First-principles data

[TM] As2S3SeSr in P1, triclinic: enthalpy of mixing ΔH_mix from the P1 end members SrAs2S4 and SrAs2Se4 = 1.314 meV/atom
[hybrid DFT (HSE06)] As2SSe3Sr in P1, triclinic: enthalpy of mixing ΔH_mix from the P1 end members SrAs2S4 and SrAs2Se4 = -11.74 meV/atom